First-principles data

| compound | symmetry | case | functional | remark | result |
|---|---|---|---|---|---|
| MoVS2Se2 | P-6m2 | neutral Mo antisite on the Se site, 24-atom cell | r²SCAN+rVV10 | doubtful: the result may have an error that comes from the set-up or the analysis | average outward movement of the atoms coordinating the defect site -0.165 angstrom |
| ScTiAl6 | P4/mmm | neutral Al antisite on the Sc site, 32-atom cell | r2SCAN | - | average outward movement of the atoms coordinating the defect site -0.044 angstrom; maximum host-atom displacement Δr_max 0.064 angstrom |
| Cu2HgO4 | I41/amd | neutral Hg vacancy, 28-atom cell | r2SCAN | - | average outward movement of the atoms coordinating the defect site 0.108 angstrom; maximum host-atom displacement Δr_max 0.121 angstrom |
| W3MoSe2Te6 | P3m1 | neutral Se vacancy (site 1 of 2), 36-atom cell | r²SCAN+rVV10 | - | average outward movement of the atoms coordinating the defect site 0.023 angstrom; maximum host-atom displacement Δr_max 0.116 angstrom |
| Hf4Ti2Al3C3 | C2/c | neutral Al-on-Ti antisite, 24-atom cell | r2SCAN | - | average outward movement of the atoms coordinating the defect site 0.029 angstrom; maximum host-atom displacement Δr_max 0.038 angstrom |
| Sr4BiBr5 | C2/m | neutral Br vacancy (site 3 of 3), 30-atom cell | r2SCAN | - | average outward movement of the atoms coordinating the defect site -0.038 angstrom; maximum host-atom displacement Δr_max 0.081 angstrom |
| IrCoNi2Al4 | R-3m | neutral Co antisite on the Ni site, 32-atom cell | r2SCAN | doubtful: the result may have an error that comes from the set-up or the analysis | average outward movement of the atoms coordinating the defect site -0.008 angstrom |
| Mo2SSe3 | P3m1 | neutral Se vacancy (site 3 of 3), 24-atom cell | r²SCAN+D3(BJ) | - | average outward movement of the atoms coordinating the defect site -0.040 angstrom; maximum host-atom displacement Δr_max 0.044 angstrom |
| HfZr3WC5 | R3m | neutral C vacancy (site 4 of 5), 30-atom cell | r2SCAN | - | average outward movement of the atoms coordinating the defect site 0.179 angstrom; maximum host-atom displacement Δr_max 0.280 angstrom |
| ZnNbF6 | R-3 | neutral Nb vacancy, 32-atom cell | r2SCAN | - | average outward movement of the atoms coordinating the defect site 0.593 angstrom; maximum host-atom displacement Δr_max 0.643 angstrom |
| MgAuCu2 | P4/mmm | neutral Cu vacancy, 32-atom cell | r2SCAN | - | average outward movement of the atoms coordinating the defect site -0.005 angstrom; maximum host-atom displacement Δr_max 0.153 angstrom |
| VMnIr2 | P4/mmm | neutral Mn vacancy, 32-atom cell | r2SCAN | doubtful | average outward movement of the atoms coordinating the defect site -0.067 angstrom; maximum host-atom displacement Δr_max 0.139 angstrom |
| Mg2ZrSnO6 | R3 | neutral Mg vacancy (site 1 of 2), 40-atom cell | r2SCAN | - | average outward movement of the atoms coordinating the defect site 0.193 angstrom; maximum host-atom displacement Δr_max 0.308 angstrom |
| Ba2Pd3Ga4Sn | C222 | neutral Pd vacancy (5-fold site), 30-atom cell | r2SCAN | - | average outward movement of the atoms coordinating the defect site -0.032 angstrom; maximum host-atom displacement Δr_max 0.557 angstrom |
| CeCo3B2 | P6/mmm | neutral Co antisite on the B site, 36-atom cell | PBEsol | - | average outward movement of the atoms coordinating the defect site 0.211 angstrom; maximum host-atom displacement Δr_max 0.285 angstrom |
| Zr2PdAu3 | P4mm | neutral Zr antisite on the Au site (next to 5 Au and 5 Zr), 24-atom cell | r2SCAN | - | average outward movement of the atoms coordinating the defect site 0.031 angstrom; maximum host-atom displacement Δr_max 0.085 angstrom |
| SnGe5Si8 | Cm | neutral Ge vacancy (next to 1 Ge, 1 Si and 2 Sn), 42-atom cell | r2SCAN | - | average outward movement of the atoms coordinating the defect site -0.286 angstrom; maximum host-atom displacement Δr_max 0.477 angstrom |
| AgNi5Te8 | I-4m2 | neutral Ni vacancy (6-fold site), 28-atom cell | r2SCAN | - | average outward movement of the atoms coordinating the defect site -0.004 angstrom; maximum host-atom displacement Δr_max 0.146 angstrom |
| SnGe4SiN8 | I-4 | neutral Ge vacancy, 28-atom cell | HSE06 | - | average outward movement of the atoms coordinating the defect site 0.084 angstrom; maximum host-atom displacement Δr_max 0.231 angstrom |
| AgCl | R3m | neutral Cl vacancy (site 2 of 3), 24-atom cell | r2SCAN | - | average outward movement of the atoms coordinating the defect site -0.773 angstrom; maximum host-atom displacement Δr_max 1.123 angstrom |
| NbV2C2 | R-3m | neutral vanadium vacancy, 35-atom cell | r2SCAN | - | average outward movement of the atoms coordinating the defect site 0.031 angstrom; maximum host-atom displacement Δr_max 0.082 angstrom |
| Cd6S5Se | C2 | neutral Cd vacancy (site 2 of 3), 36-atom cell | r2SCAN | - | average outward movement of the atoms coordinating the defect site -0.088 angstrom; maximum host-atom displacement Δr_max 0.114 angstrom |
| MgHg2Zn5S8 | P3m1 | neutral S vacancy (site 8 of 8), 48-atom cell | r2SCAN | - | average outward movement of the atoms coordinating the defect site -0.055 angstrom; maximum host-atom displacement Δr_max 0.748 angstrom |
| FePd7 | I4/mmm | neutral Fe-on-Pd antisite (next to 4 Fe and 8 Pd), 32-atom cell | PBEsol | - | average outward movement of the atoms coordinating the defect site -0.032 angstrom; maximum host-atom displacement Δr_max 0.055 angstrom |
| Cs2ZrCl6 | Fm-3m | neutral Cs vacancy, 36-atom cell | r2SCAN | - | average outward movement of the atoms coordinating the defect site 0.043 angstrom; maximum host-atom displacement Δr_max 0.043 angstrom |
| RhAuCuZn | F-43m | neutral Rh vacancy, 32-atom cell | r2SCAN | - | average outward movement of the atoms coordinating the defect site -0.056 angstrom; maximum host-atom displacement Δr_max 0.062 angstrom |
| HfCoNi4 | F-43m | neutral Co vacancy, 24-atom cell | PBEsol | - | average outward movement of the atoms coordinating the defect site 0.016 angstrom; maximum host-atom displacement Δr_max 0.038 angstrom |
| W3MoSi8 | Cmmm | neutral W vacancy (site 1 of 2), 24-atom cell | r2SCAN | - | average outward movement of the atoms coordinating the defect site -0.043 angstrom; maximum host-atom displacement Δr_max 0.054 angstrom |
| Zr4GaC2 | Cmcm | neutral Zr antisite on the Ga site, 42-atom cell | r2SCAN | - | average outward movement of the atoms coordinating the defect site 0.038 angstrom; maximum host-atom displacement Δr_max 0.072 angstrom |
| Cd2SeTe | Cm | neutral Te vacancy (site 2 of 2), 32-atom cell | r2SCAN | - | average outward movement of the atoms coordinating the defect site -0.146 angstrom; maximum host-atom displacement Δr_max 0.866 angstrom |
| Sc4Ga2CN | P-3m1 | neutral N-on-Sc antisite (next to 3 C), 32-atom cell | r2SCAN | - | average outward movement of the atoms coordinating the defect site -0.237 angstrom; maximum host-atom displacement Δr_max 0.278 angstrom |
| UPdIn | P31m | neutral In antisite on the Pd site (next to 6 In and 3 U), 27-atom cell | PBEsol | - | average outward movement of the atoms coordinating the defect site 0.098 angstrom; maximum host-atom displacement Δr_max 0.135 angstrom |